First-principles data

When Cs2TiCu2Po4 [C222] is calculated with r2SCAN+rVV10, the Cs-site V_zz is -4.96 ×10²¹ V/m², the Cs-site field-gradient asymmetry parameter is 0.08, the Cs quadrupolar coupling magnitude is 0.411 MHz, the maximum cesium nuclear quadrupole resonance (NQR) frequency is 0.088 MHz, the Ti-site V_zz is -0.051 ×10²¹ V/m² and the Ti-site field-gradient asymmetry parameter is 0.93.
We ran r2SCAN meta-GGA on Zn2Ga4Al5 [P-1] and found that its Zn-site V_zz is -2.37 ×10²¹ V/m², its Zn-site field-gradient asymmetry parameter is 0.54, its Zn quadrupolar coupling magnitude is 7.00 MHz and its maximum zinc nuclear quadrupole resonance (NQR) frequency is 2.00 MHz.
When CrFe6Al5 [Cmmm] is calculated with r2SCAN meta-GGA, the Cr-site V_zz is 3.74 ×10²¹ V/m², the Cr-site field-gradient asymmetry parameter is 0.55, the Cr quadrupolar coupling magnitude is 13.6 MHz and the maximum chromium nuclear quadrupole resonance (NQR) frequency is 7.12 MHz.
We ran r2SCAN+rVV10 on CsGaSe3 [P21/c] and found that its Cs-site V_zz is 4.31 ×10²¹ V/m², its Cs-site field-gradient asymmetry parameter is 0.99, its Cs quadrupolar coupling magnitude is 0.358 MHz, its maximum cesium nuclear quadrupole resonance (NQR) frequency is 0.069 MHz, its Ga-site V_zz is 1.80 ×10²¹ V/m² and its Ga-site field-gradient asymmetry parameter is 0.73.
When Hf2MnGa3 [P63/mmc] is calculated with r2SCAN meta-GGA, the Hf-site V_zz is 2.40 ×10²¹ V/m², the Hf-site field-gradient asymmetry parameter is 0.46, the Hf quadrupolar coupling magnitude is 195 MHz, the maximum hafnium nuclear quadrupole resonance (NQR) frequency is 41.0 MHz, the Mn-site V_zz is 0.89 ×10²¹ V/m² and the Mn-site field-gradient asymmetry parameter is 0.74.
We ran r2SCAN meta-GGA on CaAg3Ga2 [P6/mmm] and found that its Ca-site V_zz is 0.67 ×10²¹ V/m², its Ca-site field-gradient asymmetry parameter is 0.00, its Ca quadrupolar coupling magnitude is 0.664 MHz, its maximum calcium nuclear quadrupole resonance (NQR) frequency is 0.142 MHz, its Ag-site V_zz is 3.85 ×10²¹ V/m² and its Ag-site field-gradient asymmetry parameter is 0.54.
We ran r2SCAN meta-GGA on Ba2NiCu3Si2 [P3m1] and found that its Ni-site V_zz is 4.83 ×10²¹ V/m², its Ni-site field-gradient asymmetry parameter is 0.00, its Ni quadrupolar coupling magnitude is 18.9 MHz and its maximum nickel nuclear quadrupole resonance (NQR) frequency is 9.45 MHz.
We ran r2SCAN meta-GGA on Mn3Ge [Pmmn] and found that its Ge-site V_zz is -2.19 ×10²¹ V/m², its Ge-site field-gradient asymmetry parameter is 0.00, its Ge quadrupolar coupling magnitude is 10.4 MHz and its maximum germanium nuclear quadrupole resonance (NQR) frequency is 1.73 MHz.
We ran r2SCAN meta-GGA on YScInGa [P4mm] and found that its In-site V_zz is -0.98 ×10²¹ V/m², its In-site field-gradient asymmetry parameter is 0.00, its In quadrupolar coupling magnitude is 18.2 MHz, its maximum indium nuclear quadrupole resonance (NQR) frequency is 3.04 MHz, its Ga-site V_zz is -0.07 ×10²¹ V/m² and its Ga-site field-gradient asymmetry parameter is 0.00.
When ZrSnSe2S2 [Pmn21] is calculated with r2SCAN+rVV10, the Zr-site V_zz is 6.59 ×10²¹ V/m², the Zr-site field-gradient asymmetry parameter is 0.07, the Zr quadrupolar coupling magnitude is 28.1 MHz, the maximum zirconium nuclear quadrupole resonance (NQR) frequency is 8.41 MHz, the Sn-site V_zz is 8.65 ×10²¹ V/m² and the Sn-site field-gradient asymmetry parameter is 0.10.
We ran r2SCAN+U on Na2NiCrF7 [Imma] and found that its Ni-site V_zz is -2.70 ×10²¹ V/m², its Ni-site field-gradient asymmetry parameter is 0.03, its Ni quadrupolar coupling magnitude is 10.6 MHz, its maximum nickel nuclear quadrupole resonance (NQR) frequency is 5.29 MHz, its Cr-site V_zz is 1.55 ×10²¹ V/m² and its Cr-site field-gradient asymmetry parameter is 0.33.
We ran r2SCAN meta-GGA on Ca3PdN [Pm-3m] and found that its Ca-site V_zz is -10.6 ×10²¹ V/m², its Ca-site field-gradient asymmetry parameter is 0.00, its Ca quadrupolar coupling magnitude is 10.5 MHz, its maximum calcium nuclear quadrupole resonance (NQR) frequency is 2.25 MHz, its Pd-site V_zz is 0.00 ×10²¹ V/m² and its N-site V_zz is 0.00 ×10²¹ V/m².
We ran r2SCAN meta-GGA on CsSrNbO4 [P21/m] and found that its Cs-site V_zz is -8.24 ×10²¹ V/m², its Cs-site field-gradient asymmetry parameter is 0.09, its Cs quadrupolar coupling magnitude is 0.683 MHz, its maximum cesium nuclear quadrupole resonance (NQR) frequency is 0.146 MHz, its Sr-site V_zz is -2.45 ×10²¹ V/m² and its Sr-site field-gradient asymmetry parameter is 0.89.
We ran r2SCAN+U on Sr2NiRuO6 [I4/m] and found that its Sr-site V_zz is -2.57 ×10²¹ V/m², its Sr-site field-gradient asymmetry parameter is 0.00, its Sr quadrupolar coupling magnitude is 19.0 MHz, its maximum strontium nuclear quadrupole resonance (NQR) frequency is 3.16 MHz, its Ni-site V_zz is 0.95 ×10²¹ V/m² and its Ni-site field-gradient asymmetry parameter is 0.00.
We ran r2SCAN meta-GGA on Ba2CaCu3F14 [C2/c] and found that its Ba-site V_zz is 4.46 ×10²¹ V/m², its Ba-site field-gradient asymmetry parameter is 0.56, its Ba quadrupolar coupling magnitude is 25.5 MHz, its maximum barium nuclear quadrupole resonance (NQR) frequency is 13.4 MHz, its Ca-site V_zz is 2.28 ×10²¹ V/m² and its Ca-site field-gradient asymmetry parameter is 0.88.
We ran r2SCAN+rVV10 on HgNO2 [P21/c] and found that its N-site V_zz is -11.5 ×10²¹ V/m², its N-site field-gradient asymmetry parameter is 0.31, its N quadrupolar coupling magnitude is 5.70 MHz and its maximum nitrogen nuclear quadrupole resonance (NQR) frequency is 4.71 MHz.
When Tl2MnGeSe4 [I-42m] is calculated with r2SCAN+rVV10, the Tl-site V_zz is -5.40 ×10²¹ V/m², the Tl-site field-gradient asymmetry parameter is 0.10, the Mn-site V_zz is -2.73 ×10²¹ V/m², the Mn-site field-gradient asymmetry parameter is 0.00, the Mn quadrupolar coupling magnitude is 21.8 MHz and the maximum manganese nuclear quadrupole resonance (NQR) frequency is 6.53 MHz.
When BaRhPdSb2 [P4/nmm] is calculated with r2SCAN meta-GGA, the Ba-site V_zz is 1.48 ×10²¹ V/m², the Ba-site field-gradient asymmetry parameter is 0.00, the Ba quadrupolar coupling magnitude is 8.42 MHz, the maximum barium nuclear quadrupole resonance (NQR) frequency is 4.21 MHz, the Rh-site V_zz is -3.16 ×10²¹ V/m² and the Rh-site field-gradient asymmetry parameter is 0.00.
When Ce2NiIr [P21/m] is calculated with r2SCAN meta-GGA, the Ni-site V_zz is -5.20 ×10²¹ V/m², the Ni-site field-gradient asymmetry parameter is 0.81, the Ni quadrupolar coupling magnitude is 20.4 MHz and the maximum nickel nuclear quadrupole resonance (NQR) frequency is 11.2 MHz.
We ran r2SCAN meta-GGA on RhPd2Cu5 [I4/mmm] and found that its Rh-site V_zz is -0.50 ×10²¹ V/m², its Rh-site field-gradient asymmetry parameter is 0.00, its Pd-site V_zz is 0.22 ×10²¹ V/m², its Pd-site field-gradient asymmetry parameter is 0.00, its Pd quadrupolar coupling magnitude is 3.57 MHz and its maximum palladium nuclear quadrupole resonance (NQR) frequency is 1.07 MHz.
When Cs4KAu5 [P4/mmm] is calculated with r2SCAN meta-GGA, the K-site V_zz is 1.66 ×10²¹ V/m², the K-site field-gradient asymmetry parameter is 0.00, the K quadrupolar coupling magnitude is 2.42 MHz and the maximum potassium nuclear quadrupole resonance (NQR) frequency is 1.21 MHz.
When CdAlSbPo [R3m] is calculated with r2SCAN+rVV10, the Cd-site V_zz is -7.27 ×10²¹ V/m², the Cd-site field-gradient asymmetry parameter is 0.00, the Al-site V_zz is 1.26 ×10²¹ V/m², the Al-site field-gradient asymmetry parameter is 0.00, the Al quadrupolar coupling magnitude is 4.48 MHz and the maximum aluminum nuclear quadrupole resonance (NQR) frequency is 1.34 MHz.
We ran r2SCAN+rVV10 on NaTl2AgI4 [P2/m] and found that its Na-site V_zz is 0.124 ×10²¹ V/m², its Na-site field-gradient asymmetry parameter is 0.38, its Na quadrupolar coupling magnitude is 0.313 MHz, its maximum sodium nuclear quadrupole resonance (NQR) frequency is 0.160 MHz, its Ag-site V_zz is 0.51 ×10²¹ V/m² and its Ag-site field-gradient asymmetry parameter is 0.64.
We ran r2SCAN meta-GGA on Ba2Au5Ge [Imm2] and found that its Ge-site V_zz is -2.61 ×10²¹ V/m², its Ge-site field-gradient asymmetry parameter is 0.92, its Ge quadrupolar coupling magnitude is 12.4 MHz and its maximum germanium nuclear quadrupole resonance (NQR) frequency is 1.92 MHz.